First-principles data

Formula; Space group; Case; Method; Remark; Result; expt.
KNbO3; Pm-3m; +3% biaxial strain in the (001) plane; PBE; -; lowest Γ-point phonon frequency excluding acoustic modes (imaginary reported as negative) -356.1 cm-1; -
NiBi2SnO6; Cm; -; r2SCAN+rVV10; "not the ground state; doubtful: it includes the strain energy of another functional's geometry"; E_form -1.41 eV per atom; -
LiScSTe; Pmm2; -3% biaxial strain in the (001) plane; PET-OMat-S (machine-learned potential); -; "strain energy per atom 15.68 meV atom⁻¹; average in-plane stress (tensile positive) -3.701 GPa"; -
cubic LaAlO3; -; -3% uniaxial strain along [110]; HSE06; -; calculated smallest valence-to-conduction band gap at the same k-point 4.682 eV; unstrained LaAlO3 (perovskite, R-3c): band gap 5.6 eV